Calculated properties

According to r2SCAN, Ta at the Σ5 (001) twist grain boundary in fcc Cu (substituting for Cu, 1.56 solute atoms per nm²) has a closest Ta-Cu approach of 2.65 Å, a net Bader charge of the Ta solute atom of 1.22 e and a normal expansion relative to the clean grain boundary of 0.09 Å.